Calculated properties

According to r2SCAN, Hf$_5$ZrGa$_3$N$_3$ [Cm] has a mean distance from Hf to its 3 nearest neighbours of 2.240 Å and a mean distance from Zr to its 3 nearest neighbours of 2.267 Å.

At the r2SCAN level, HfZr$_3$Zn$_2$N$_2$ [Cm] shows a mean distance from Hf to its 3 nearest neighbours of 2.196 Å and a mean distance from Zr to its 3 nearest neighbours of 2.291 Å.